Compound; Symmetry; Functional; Remark; Result
Lu2BaO4; Pnma; DFT-r2SCAN; -; "upper limit of the phonon spectrum 582 cm^-1; centroid of the phonon DOS 271 cm^-1; first-moment Debye temperature 519 K; largest gap in the vibrational density of states (VDOS) 16 cm^-1; zero-point vibrational energy (ZPVE) 50.4 meV atom⁻¹; specific heat c_v at 298 K 0.268 J/(g K)"
CuCaO2; Cmmm; DFT-r2SCAN; -; "upper limit of the phonon spectrum 600 cm^-1; highest longitudinal-optic mode frequency at the Brillouin zone centre 594 cm^-1; centroid of the phonon DOS 297 cm^-1; first-moment Debye temperature 570 K; largest gap in the vibrational density of states (VDOS) 0 cm^-1; zero-point vibrational energy (ZPVE) 55.3 meV atom⁻¹"
ZnEuAsF; P4/nmm; DFT-r2SCAN; may be too low, without LO-TO splitting; upper limit of the phonon spectrum 306 cm^-1
ordered CrSe0.5S1.5; P3m1; r2SCAN+rVV10; may be too low, without LO-TO splitting; upper limit of the phonon spectrum 445 cm^-1
Sr3SF3; R-3; DFT-r2SCAN; -; "upper limit of the phonon spectrum 343 cm^-1; highest longitudinal-optic mode frequency at the Brillouin zone centre 339 cm^-1; centroid of the phonon DOS 180 cm^-1; first-moment Debye temperature 346 K; largest gap in the vibrational density of states (VDOS) 0 cm^-1; zero-point vibrational energy (ZPVE) 33.6 meV atom⁻¹"
Eu2H3Br; P-3m1; DFT-r2SCAN; -; "upper limit of the phonon spectrum 1088 cm^-1; highest longitudinal-optic mode frequency at the Brillouin zone centre 1088 cm^-1; centroid of the phonon DOS 466 cm^-1; first-moment Debye temperature 893 K; largest gap in the vibrational density of states (VDOS) 339 cm^-1; zero-point vibrational energy (ZPVE) 86.6 meV atom⁻¹"
Sr2Cu2TeO6Br2; P21/c; DFT-r2SCAN; -; "upper limit of the phonon spectrum 702 cm^-1; centroid of the phonon DOS 289 cm^-1; first-moment Debye temperature 555 K; largest gap in the vibrational density of states (VDOS) 28 cm^-1; zero-point vibrational energy (ZPVE) 53.8 meV atom⁻¹; specific heat c_v at 298 K 0.388 J/(g K)"
CaCl2O4; Ccce; r2SCAN+rVV10; -; "upper limit of the phonon spectrum 891 cm^-1; highest longitudinal-optic mode frequency at the Brillouin zone centre 891 cm^-1; centroid of the phonon DOS 342 cm^-1; first-moment Debye temperature 656 K; largest gap in the vibrational density of states (VDOS) 398 cm^-1; zero-point vibrational energy (ZPVE) 63.6 meV atom⁻¹"
PbTi2C; P6_3/mmc; DFT-r2SCAN; -; "upper limit of the phonon spectrum 603 cm^-1; centroid of the phonon DOS 286 cm^-1; first-moment Debye temperature 549 K; largest gap in the vibrational density of states (VDOS) 188 cm^-1; zero-point vibrational energy (ZPVE) 53.2 meV atom⁻¹; specific heat c_v at 298 K 0.262 J/(g K)"
Dy2OS2; P21/c; DFT-r2SCAN; -; "upper limit of the phonon spectrum 529 cm^-1; centroid of the phonon DOS 227 cm^-1; first-moment Debye temperature 436 K; largest gap in the vibrational density of states (VDOS) 69 cm^-1; zero-point vibrational energy (ZPVE) 42.3 meV atom⁻¹; specific heat c_v at 298 K 0.273 J/(g K)"
MgSO3·6H2O; R3; r2SCAN+rVV10; -; "upper limit of the phonon spectrum 3523 cm^-1; highest longitudinal-optic mode frequency at the Brillouin zone centre 3523 cm^-1; centroid of the phonon DOS 1077 cm^-1; first-moment Debye temperature 2065 K; largest gap in the vibrational density of states (VDOS) 1360 cm^-1; zero-point vibrational energy (ZPVE) 200.2 meV atom⁻¹"
ordered Sr0.5Ca0.5Al2O4; Imm2; DFT-r2SCAN; -; "upper limit of the phonon spectrum 975 cm^-1; highest longitudinal-optic mode frequency at the Brillouin zone centre 975 cm^-1; centroid of the phonon DOS 434 cm^-1; first-moment Debye temperature 832 K; largest gap in the vibrational density of states (VDOS) 0 cm^-1; zero-point vibrational energy (ZPVE) 80.6 meV atom⁻¹"